First-principles data

crystal & case & method & remark & result \\
\hline
bare NiAl(110) slab & reaction Ru(tmm)(CO)3 → C7H5O3Ru* + H* (by C-H scission; Ru(tmm)(CO)3 = tricarbonyl(trimethylenemethane)ruthenium), cell footprint 0.92 nm² & rev-vdW-DF2//r2SCAN+rVV10 & r2SCAN+rVV10 missed its lab check on barriers; a higher saddle may lie on the way & transition-state energy (relative to the separated reactants) -0.40 eV \\
clean W(110) & reaction Mo(C6H6)2 → C12H11Mo* + H* (by C-H scission) at a full inhibitor layer of aniline (bound by aniline → C6H6N* + ½ H2; 2.7 per nm²), cell footprint 1.48 nm² & optB88-vdW//r2SCAN+rVV10 & not checked against measurements; a structure isn't fully relaxed; the inhibitors move aside, over an unknown barrier & transition-state energy (relative to the separated reactants) 0.63 eV; shift of the transition-state energy by the inhibitor (inhibited less uninhibited surface, each at its best site) 3.49 eV; reaction energy (from the separated reactants to the adsorbed products) -0.26 eV \\
bare TiN(100) slab & reaction [C7H6O]* + Ru(tmm)(CO)3 → [C7H6O]Ru(tmm)(CO)2* + CO (Ru(tmm)(CO)3 = tricarbonyl(trimethylenemethane)ruthenium) at a full inhibitor layer of benzaldehyde (bound by benzaldehyde → benzaldehyde*; 2.2 per nm²), cell footprint 1.78 nm² & optB88-vdW//r2SCAN+rVV10 & not checked against measurements; a higher saddle may lie on the way; an unconfirmed saddle; other bonds change too & transition-state energy (relative to the separated reactants) 0.93 eV; activation barrier (from the adsorbed state) 1.53 eV \\
amorphous HfO₂ surface bearing 6.7 OH groups per nm² & reaction O-H* + LaCp3 → O-La(C5H5)2* + CpH (LaCp3 = tris(cyclopentadienyl)lanthanum) at a full inhibitor layer of (dimethylamino)trimethylsilane (bound by SiMe3(NMe2) + H* → SiC3H9* + C2H7N; 2.5 per nm²), less one molecule per cell,, cell footprint 1.19 nm² & r2SCAN+rVV10 & not checked against measurements; one patch of a glass that a learned potential made & transition-state energy (relative to the separated reactants) -0.19 eV; activation barrier (from the adsorbed state) 1.10 eV; shift of the transition-state energy by the inhibitor (inhibited less uninhibited surface, each at its best site) 0.94 eV; reaction energy (from the separated reactants to the adsorbed products) -0.55 eV; reaction energy (from the separated reactants to the separated products) -1.31 eV \\